Computed values

PbSeO3, sheet, +3% biaxial strain in its plane by GGA-PBEsol -> VBM depth below vacuum 6.02 eV